First-principles data

Q: What does DFT (PBE) give for CrSe2 (Pa-3, #205) (remark: doubtful: it includes the strain energy of another functional's geometry)?
A: The E − E_1T is 78.72 meV atom⁻¹.

Task: estimate the DFT-LDA result for PtS2 (Pa-3, #205) (remark: doubtful: it includes the strain energy of another functional's geometry).
Answer: E − E_1T 211.6 meV atom⁻¹

Task: estimate the DFT-LDA result for SnSe2 (Pa-3, #205) (remark: doubtful: it includes the strain energy of another functional's geometry).
Answer: E − E_1T 192.5 meV atom⁻¹

Task: estimate the vdW-DF2 result for HfS2 (P63/mmc).
Answer: E − E_1T 237.3 meV atom⁻¹